At the r²SCAN level, Zr2WMo3N6 (P312) shows an E_f of -0.81 eV atom⁻¹.

At the r²SCAN level, Hf2V2CN2 (Imm2) shows an E_f of -1.09 eV atom⁻¹.

According to r²SCAN, CoInO4 (P2_1/c) has an E_f of -1.12 eV atom⁻¹.

According to LDA, scheelite-type YVO4 (I41/a) has an E_f of -3.37 eV atom⁻¹.

At the SevenNet-0 (machine-learned potential) level, Ni2Zn2Ge (P-3m1) shows an E_f of -0.28 eV atom⁻¹.

At the r²SCAN level, Ti3Os (Immm) shows an E_f of -0.45 eV atom⁻¹.

At the TM level, W2P (I4/mcm) shows an E_f of -0.13 eV atom⁻¹.

According to r2SCAN-L, Y4AgAl3 (I4/mmm) has an E_f of -0.41 eV atom⁻¹.

According to HSE06, BaHSI (P63mc) has an E_f of -1.47 eV atom⁻¹.

At the TM level, TaAs (I4_1md) shows an E_f of -0.65 eV atom⁻¹.

At the r²SCAN level, K2NaH2F (Cmcm) shows an E_f of -1.13 eV atom⁻¹.

At the PET-OMat-S (machine-learned potential) level, PtNi3Al4 (Im-3m) shows an E_f of -0.71 eV atom⁻¹.

At the rMS-RPBEl level, Pd2AgZn (P4/mmm) shows an E_f of -0.35 eV atom⁻¹.

At the r²SCAN level, Li8SF6 (R-3) shows an E_f of -2.74 eV atom⁻¹.

At the LDA level, Mg2ZnNi (P4/mmm) shows an E_f of -0.11 eV atom⁻¹.

At the PBEsol level, Li4BrCl3 (Amm2) shows an E_f of -1.81 eV atom⁻¹.

At the SevenNet-l3i5 (machine-learned potential) level, Cs3BrI2 (P-3m1) shows an E_f of -1.73 eV atom⁻¹.

At the r2SCAN+SOC level, Ti4C2AsSe (P-6m2) shows an E_f of -1.15 eV atom⁻¹.

According to rMS-RPBEl, Ti4Pd (I4/mmm) has an E_f of -0.25 eV atom⁻¹.

At the r²SCAN level, BaRaPdO3 (C2/c) shows an E_f of -2.11 eV atom⁻¹.

According to LDA, Sn2Sb2Te5 (P-3m1) has an E_f of -0.19 eV atom⁻¹.

According to r2SCAN+rVV10, Mg2GaAl2 (P2/m) (remark: doubtful: it includes the strain energy of another functional's geometry) has an E_f of -0.01 eV atom⁻¹.

According to r2SCAN+SOC, TiNbMoAl (P4mm) has an E_f of -0.32 eV atom⁻¹.

According to PET-MAD-S 1.6 (machine-learned potential), LaAlGa2 (P-3m1) has an E_f of -0.57 eV atom⁻¹.